DFT results

PBEsol on rescaled r²SCAN geometries gives the N-S pair (interstitial N and S on Ru's site) in hexagonal Ru (space group P6$_{3}$/mmc) (supercell of 96 sites, d$_{pair}$ = 3.66 Å, no host neighbors in common, CN(N–Ru) = 6) (remark: not checked against measurements; the interaction reaches far, so further shells and periodic images may matter) an E$_{b}$ (positive if bound) of 0.245 eV.